Computed values

According to HISS, a (010) slab of monoclinic zirconium titanium nitride (Zr2TiN2) (C2/m, monoclinic) (9.2 Å film) has a density of states within about 0.2 eV of the Fermi level of 0.289 states/eV per atom.